Computed values

formula; symmetry; system; theory; calculated smallest direct gap [eV]
tetragonal Y3Si6N11; P4bm; +3% (001) biaxial strain, out-of-plane dimension fixed; DFT (PBEsol); 3.034